Computed values

Q: What does binary-encounter-Bethe (BEB) theory on G0W0 levels//ωB97X-D3(BJ) give for gaseous CH2NHMe (name: methylaminomethyl radical) (remark: not checked against measurements)?
A: The total electron-impact ionization cross section at 8 eV is 0.195 Å², the total electron-impact ionization cross section at 10 eV is 0.482 Å², the total electron-impact ionization cross section at 12 eV is 0.824 Å², the total electron-impact ionization cross section at 15 eV is 1.53 Å², the total electron-impact ionization cross section at 20 eV is 3.29 Å² and the total electron-impact ionization cross section at 30 eV is 6.00 Å².

Task: estimate the binary-encounter-Bethe (BEB) theory on G0W0 levels//ωB97X-D3(BJ) result for gaseous NbO(NH2) (name: amidooxoniobium) (remark: not checked against measurements).
Answer: total electron-impact ionization cross section at 8 eV 0.188 Å², total electron-impact ionization cross section at 10 eV 0.739 Å², total electron-impact ionization cross section at 12 eV 1.45 Å², total electron-impact ionization cross section at 15 eV 2.95 Å², total electron-impact ionization cross section at 20 eV 5.15 Å² and total electron-impact ionization cross section at 30 eV 7.83 Å²